Calculated properties

CuSn3O4 (P4mm), +4.5% biaxial strain in the (100) plane by DFT-LDA -> density of states N(E) averaged over approximately E_F ± 0.2 eV 0.229 states/eV per atom, ⟨σ_∥⟩ (tension positive) 2.935 GPa